Simulation summary

| Compound | Space group | Method | Remark | In$_{2}$Si$_{2}$O$_{7}$–In$_{2}$Ge$_{2}$O$_{7}$ mixing energy (P21/c endmembers as reference) [meV atom⁻¹] |
|---|---|---|---|---|
| monoclinic In$_{2}$SiGeO$_{7}$ | P2$_{1}$ | r²SCAN | doubtful: the cell and its end members may not have kept one structure | 5.462 |